Computed values

With WC, we obtain for the (10-11) surface of YZr3 (space group P63/mmc) (7.7 Å film) a vacuum work function of 2.81 eV. With rev-vdW-DF2, we obtain for the (10-10) surface of TiPo (space group P63/mmc) (12.9 Å film) a vacuum work function of 4.11 eV. Calculations on Re replacing Mo (next to 4 S and 2 Te) in a sheet of ordered MoS1.5Te0.5 (1 out of 12) with DFT-PBEsol (remark: doubtful) yield a vacuum work function of 4.56 eV. Calculations on the (100) PdAl3 surface (space group Pnma, orthorhombic) (6.7 Å thick layer) with DFT (r2SCAN) yield a vacuum work function of 4.08 eV.